Relaxed structures from a DFT study of N2 adsorbed on Si(111), with one CH3 on each top Si atom

They can include metastable forms and reference structures, such as a clean host or a free molecule. Learned potentials proposed many of the starting structures, and made any amorphous part.

A slab (C9H36N2Si54), relaxed in r2SCAN+rVV10 with the first 27 atoms held:
101
Lattice="11.531 0 0 -5.7655 9.9862 0 0 0 28" pbc="T T F"
H 1.919 1.111 5
H 5.762 1.111 5
H 9.606 1.111 5
H -0.003 4.44 5
H 3.841 4.44 5
H 7.684 4.44 5
H -1.925 7.769 5
H 1.919 7.769 5
H 5.762 7.769 5
Si 1.922 1.11 6.495
Si 5.766 1.11 6.495
Si 9.609 1.11 6.495
Si 0 4.438 6.495
Si 3.844 4.438 6.495
Si 7.687 4.438 6.495
Si -1.922 7.767 6.495
Si 1.922 7.767 6.495
Si 5.766 7.767 6.495
Si 0 0 7.28
Si 3.844 0 7.28
Si 7.687 0 7.28
Si -1.922 3.329 7.28
Si 1.922 3.329 7.28
Si 5.766 3.329 7.28
Si -3.844 6.657 7.28
Si 0 6.657 7.28
Si 3.844 6.657 7.28
Si 0 0 9.628
Si 3.843 0 9.628
Si 7.687 0 9.628
Si -1.922 3.329 9.628
Si 1.921 3.329 9.628
Si 5.765 3.329 9.628
Si -3.844 6.658 9.628
Si -0.001 6.657 9.628
Si 3.843 6.658 9.628
Si 0 2.219 10.413
Si 3.844 2.219 10.412
Si 7.688 2.219 10.413
Si -1.922 5.548 10.414
Si 1.922 5.548 10.413
Si 5.766 5.548 10.413
Si -3.844 8.877 10.413
Si 0 8.876 10.412
Si 3.844 8.877 10.413
Si 0 2.218 12.762
Si 3.843 2.219 12.761
Si 7.688 2.219 12.762
Si -1.923 5.547 12.763
Si 1.92 5.548 12.762
Si 5.765 5.547 12.762
Si -3.844 8.875 12.763
Si -0.001 8.875 12.761
Si 3.843 8.876 12.762
Si 5.766 1.108 13.55
Si 3.843 4.438 13.549
Si 1.922 1.108 13.552
Si 9.61 1.108 13.553
Si 0 4.437 13.553
Si 7.687 4.437 13.554
Si -1.922 7.766 13.553
Si 1.922 7.766 13.552
Si 5.766 7.766 13.553
C 1.926 1.114 15.457
C 5.763 1.106 15.455
C 9.612 1.11 15.459
C 0.003 4.439 15.459
C 3.85 4.435 15.454
C 7.69 4.436 15.46
C -1.921 7.767 15.459
C 1.923 7.768 15.458
C 5.768 7.767 15.459
H 6.375 0.292 15.847
H 10.218 0.29 15.849
H 4.749 0.979 15.839
H 10.02 2.044 15.848
H 2.33 2.052 15.842
H 0.609 3.62 15.849
H 4.47 3.622 15.835
H 8.298 3.617 15.848
H 0.411 5.374 15.847
H 4.249 5.372 15.847
H -1.314 6.948 15.849
H 2.528 6.948 15.849
H 6.373 6.947 15.849
H -2.933 7.651 15.85
H 0.91 7.654 15.849
H -1.515 8.701 15.849
H 2.331 8.702 15.848
H 6.176 8.701 15.848
H 2.536 0.299 15.852
H 0.915 0.998 15.852
H 8.6 0.996 15.85
H 6.157 2.044 15.851
H -1.009 4.325 15.851
H 2.842 4.305 15.852
H 6.679 4.319 15.854
H 8.096 5.37 15.85
H 4.755 7.654 15.85
N 4.536 2.612 18.538
N 3.709 1.902 18.612

A slab (C9H36N2Si54), relaxed in r2SCAN+rVV10 with the first 27 atoms held:
101
Lattice="11.531 0 0 -5.7655 9.9862 0 0 0 28" pbc="T T F"
H 1.919 1.111 5
H 5.762 1.111 5
H 9.606 1.111 5
H -0.003 4.44 5
H 3.841 4.44 5
H 7.684 4.44 5
H -1.925 7.769 5
H 1.919 7.769 5
H 5.762 7.769 5
Si 1.922 1.11 6.495
Si 5.766 1.11 6.495
Si 9.609 1.11 6.495
Si 0 4.438 6.495
Si 3.844 4.438 6.495
Si 7.687 4.438 6.495
Si -1.922 7.767 6.495
Si 1.922 7.767 6.495
Si 5.766 7.767 6.495
Si 0 0 7.28
Si 3.844 0 7.28
Si 7.687 0 7.28
Si -1.922 3.329 7.28
Si 1.922 3.329 7.28
Si 5.766 3.329 7.28
Si -3.844 6.657 7.28
Si 0 6.657 7.28
Si 3.844 6.657 7.28
Si 7.686 -0.001 9.629
Si 1.921 3.328 9.629
Si 5.764 3.328 9.629
Si 9.608 3.328 9.629
Si -0.001 6.656 9.629
Si 3.843 6.656 9.629
Si 7.687 6.656 9.629
Si -1.923 9.985 9.629
Si 5.765 9.985 9.629
Si 0 2.218 10.413
Si 3.843 2.218 10.414
Si 7.687 2.218 10.414
Si -1.922 5.546 10.415
Si 1.922 5.546 10.415
Si 5.766 5.546 10.415
Si -3.844 8.875 10.414
Si 0 8.875 10.415
Si 3.843 8.875 10.414
Si -0.001 2.215 12.762
Si 3.843 2.216 12.764
Si 7.686 2.216 12.763
Si -1.923 5.545 12.765
Si 1.921 5.544 12.765
Si 5.765 5.545 12.766
Si -3.844 8.873 12.764
Si -0.001 8.873 12.764
Si 3.843 8.871 12.763
Si 9.608 1.104 13.55
Si 1.922 1.106 13.553
Si 5.765 1.106 13.555
Si -0.001 4.434 13.555
Si 3.844 4.435 13.556
Si 7.688 4.434 13.557
Si -1.922 7.764 13.556
Si 1.921 7.763 13.555
Si 5.765 7.764 13.556
C 1.917 1.105 15.459
C 5.767 1.106 15.462
C 9.609 1.111 15.455
C 0.004 4.429 15.461
C 3.846 4.432 15.462
C 7.689 4.436 15.463
C -1.922 7.764 15.462
C 1.922 7.76 15.461
C 5.764 7.764 15.462
H 0.903 0.983 15.843
H 8.599 0.982 15.849
H 10.001 2.055 15.835
H 0.615 3.61 15.845
H 2.525 0.289 15.854
H 6.37 0.284 15.851
H 10.23 0.305 15.851
H 4.755 0.994 15.853
H 2.315 2.042 15.854
H 6.178 2.038 15.852
H 4.453 3.613 15.85
H 8.296 3.618 15.856
H -1.006 4.307 15.856
H 2.834 4.316 15.854
H 6.677 4.321 15.854
H 0.408 5.363 15.855
H 4.252 5.367 15.854
H 8.096 5.371 15.852
H -1.317 6.943 15.852
H 2.526 6.939 15.85
H 6.368 6.944 15.854
H 0.909 7.647 15.852
H 4.75 7.649 15.851
H -2.934 7.65 15.853
H -1.514 8.697 15.853
H 2.331 8.693 15.854
H 6.17 8.698 15.854
N 0.046 1.67 18.616
N -0.638 2.52 18.55

A slab (C9H36N2Si54), relaxed in r2SCAN+rVV10 with the first 27 atoms held:
101
Lattice="11.531 0 0 -5.7655 9.9862 0 0 0 28" pbc="T T F"
H 1.919 1.111 5
H 5.762 1.111 5
H 9.606 1.111 5
H -0.003 4.44 5
H 3.841 4.44 5
H 7.684 4.44 5
H -1.925 7.769 5
H 1.919 7.769 5
H 5.762 7.769 5
Si 1.922 1.11 6.495
Si 5.766 1.11 6.495
Si 9.609 1.11 6.495
Si 0 4.438 6.495
Si 3.844 4.438 6.495
Si 7.687 4.438 6.495
Si -1.922 7.767 6.495
Si 1.922 7.767 6.495
Si 5.766 7.767 6.495
Si 0 0 7.28
Si 3.844 0 7.28
Si 7.687 0 7.28
Si -1.922 3.329 7.28
Si 1.922 3.329 7.28
Si 5.766 3.329 7.28
Si -3.844 6.657 7.28
Si 0 6.657 7.28
Si 3.844 6.657 7.28
Si 0.001 0.002 9.629
Si 3.845 0.002 9.628
Si 7.688 0.002 9.629
Si -1.921 3.331 9.629
Si 1.923 3.331 9.629
Si 5.767 3.331 9.629
Si -3.842 6.66 9.628
Si 0.001 6.66 9.629
Si 3.845 6.66 9.629
Si 0.001 2.221 10.414
Si 3.845 2.221 10.413
Si 7.689 2.221 10.415
Si -1.92 5.55 10.415
Si 1.923 5.55 10.413
Si 5.768 5.55 10.413
Si -3.842 8.879 10.414
Si 0.002 8.879 10.415
Si 3.845 8.879 10.414
Si 0.002 2.221 12.764
Si 3.846 2.222 12.762
Si 7.69 2.221 12.765
Si -1.919 5.55 12.765
Si 1.922 5.551 12.763
Si 5.769 5.551 12.762
Si -3.841 8.878 12.764
Si 0.002 8.88 12.764
Si 3.846 8.879 12.764
Si 3.846 4.443 13.548
Si 1.925 1.112 13.553
Si 5.768 1.113 13.555
Si 9.612 1.112 13.555
Si 0.004 4.44 13.556
Si 7.69 4.441 13.556
Si -1.919 7.769 13.555
Si 1.924 7.77 13.555
Si 5.768 7.769 13.554
C 1.931 1.12 15.459
C 5.767 1.117 15.461
C 9.616 1.115 15.461
C 0.01 4.445 15.462
C 3.858 4.444 15.453
C 7.695 4.444 15.462
C -1.916 7.774 15.461
C 1.927 7.773 15.461
C 5.772 7.773 15.46
H 10.025 2.05 15.849
H 2.332 2.061 15.839
H 4.481 3.633 15.833
H 0.417 5.381 15.848
H 4.255 5.383 15.842
H 8.104 5.379 15.848
H -1.507 8.709 15.848
H 2.335 8.708 15.848
H 6.182 8.707 15.847
H 2.545 0.309 15.854
H 6.372 0.299 15.856
H 10.222 0.296 15.852
H 0.921 1.002 15.857
H 4.754 1.004 15.851
H 8.604 1.002 15.855
H 6.173 2.052 15.852
H 0.619 3.628 15.854
H 8.303 3.626 15.852
H -1.001 4.33 15.858
H 2.852 4.311 15.854
H 6.685 4.329 15.857
H -1.31 6.955 15.853
H 2.533 6.954 15.852
H 6.378 6.953 15.851
H -2.928 7.661 15.854
H 0.915 7.659 15.854
H 4.761 7.661 15.854
N 4.289 2.595 18.616
N 3.211 2.771 18.579

A slab (C9H36N2Si54), relaxed in r2SCAN+rVV10 with the first 27 atoms held:
101
Lattice="11.531 0 0 -5.7655 9.9862 0 0 0 28" pbc="T T F"
H 1.919 1.111 5
H 5.762 1.111 5
H 9.606 1.111 5
H -0.003 4.44 5
H 3.841 4.44 5
H 7.684 4.44 5
H -1.925 7.769 5
H 1.919 7.769 5
H 5.762 7.769 5
Si 1.922 1.11 6.495
Si 5.766 1.11 6.495
Si 9.609 1.11 6.495
Si 0 4.438 6.495
Si 3.844 4.438 6.495
Si 7.687 4.438 6.495
Si -1.922 7.767 6.495
Si 1.922 7.767 6.495
Si 5.766 7.767 6.495
Si 0 0 7.28
Si 3.844 0 7.28
Si 7.687 0 7.28
Si -1.922 3.329 7.28
Si 1.922 3.329 7.28
Si 5.766 3.329 7.28
Si -3.844 6.657 7.28
Si 0 6.657 7.28
Si 3.844 6.657 7.28
Si -1.921 3.326 9.629
Si 1.923 3.326 9.629
Si 5.766 3.326 9.629
Si -3.843 6.655 9.629
Si 0.001 6.655 9.629
Si 3.845 6.655 9.629
Si -5.765 9.984 9.629
Si -1.921 9.983 9.629
Si 1.923 9.984 9.629
Si 0.001 2.216 10.415
Si 3.845 2.215 10.413
Si 7.689 2.216 10.415
Si -1.92 5.545 10.415
Si 1.923 5.545 10.413
Si 5.767 5.545 10.414
Si -3.843 8.873 10.415
Si 0.001 8.873 10.414
Si 3.845 8.874 10.415
Si 0.002 2.214 12.765
Si 3.846 2.212 12.762
Si 7.689 2.214 12.765
Si -1.919 5.542 12.765
Si 1.924 5.542 12.762
Si 5.769 5.543 12.763
Si -3.843 8.871 12.766
Si 0.001 8.871 12.764
Si 3.845 8.871 12.765
Si 3.848 4.431 13.548
Si 1.924 1.104 13.556
Si 5.768 1.103 13.555
Si 9.612 1.104 13.556
Si 0.004 4.433 13.556
Si 7.691 4.432 13.555
Si -1.92 7.761 13.556
Si 1.924 7.761 13.554
Si 5.767 7.761 13.557
C 1.926 1.099 15.462
C 5.771 1.101 15.461
C 9.614 1.101 15.462
C 0.01 4.433 15.463
C 3.845 4.423 15.453
C 7.693 4.431 15.462
C -1.915 7.758 15.462
C 1.93 7.754 15.46
C 5.769 7.755 15.463
H 2.533 0.279 15.849
H 6.376 0.279 15.848
H 10.22 0.28 15.85
H 4.46 3.611 15.843
H 8.3 3.61 15.849
H 2.831 4.29 15.835
H -1.31 6.937 15.849
H 2.542 6.935 15.841
H 6.376 6.934 15.849
H 0.914 0.982 15.853
H 4.759 0.986 15.853
H 8.602 0.986 15.854
H 2.333 2.032 15.857
H 6.18 2.033 15.853
H 10.023 2.034 15.855
H 0.617 3.614 15.853
H -1.001 4.319 15.858
H 6.682 4.315 15.854
H 0.42 5.367 15.851
H 4.234 5.362 15.852
H 8.101 5.364 15.853
H -2.927 7.644 15.855
H 0.92 7.63 15.855
H 4.758 7.637 15.856
H -1.506 8.691 15.854
H 2.334 8.687 15.857
H 6.175 8.688 15.857
N 2.121 4.981 18.612
N 2.808 5.83 18.59
